First-principles data

Task: estimate the the study of adsorption in HSE06 (starting from r2SCAN's structures) result for the (-111) surface of Ga27As25N2 (P1) (remark: on one of two sides that nearly tie).
Answer: E_ads(S) from HSE06 0.09 eV

Q: What does the study of adsorption in HSE06 (starting from r2SCAN+rVV10's structures) give for BeCu2SnTe4(112) surface (I-42m, No. 121)?
A: The E_ads(S) from HSE06 is 0.39 eV.

Q: What does the study of adsorption in HSE06 (starting from r2SCAN+rVV10's structures) give for AgCa2InTe4(102) surface (I-42m, No. 121)?
A: The E_ads(S) from HSE06 is -0.18 eV.

Task: estimate the the study of adsorption in HSE06 (starting from r2SCAN's structures) result for Ag9Cu11(20-1) surface (Cm, No. 8) (remark: on one of two sides that nearly tie).
Answer: E_ads(S) from HSE06 -1.126 eV

Task: estimate the the study of adsorption in HSE06 (starting from r2SCAN's structures) result for the (001) surface of Ca4Ag3In (Pmm2).
Answer: E_ads(S) from HSE06 -2.448 eV

Q: What does the study of adsorption in HSE06 (starting from r2SCAN's structures) give for Bi2Pd8Sb(51-1) surface (C2/m, No. 12)?
A: The E_ads(S) from HSE06 is -1.145 eV.

Task: estimate the the study of adsorption in HSE06 (starting from r2SCAN+rVV10's structures) result for CaGeSr(001) surface (Pnma, No. 62).
Answer: E_ads(S) from HSE06 -2.31 eV

Q: What does the study of adsorption in HSE06 (starting from r2SCAN+rVV10's structures) give for AgCuHgSnTe4(101) surface (I-4, No. 82) (remark: on one of two sides that nearly tie)?
A: The E_ads(S) from HSE06 is 0.20 eV and the E_ads(O) − E_ads(S) (HSE06) is 1.51 eV.